Computed values

We ran r2SCAN+rVV10 on HBr on an otherwise clean Pd(111) surface (coverage 0.95 per nm², reacted: split into Br (on Pd) and H (on Pd), 1 Br-H bond opened) and found that its total Bader charge of the atoms originally in the adsorbate is -0.37 e and its ΔΦ$_{ads}$ is -0.01 eV. We ran r2SCAN+rVV10 on WCl$_6$ on an otherwise clean W(110) surface (coverage 0.88 per nm², reacted: split into WCl4 (on W) and 2 × Cl (on W), 2 W-Cl bonds opened) and found that its total Bader charge of the atoms originally in the adsorbate is -2.74 e and its ΔΦ$_{ads}$ is -0.53 eV.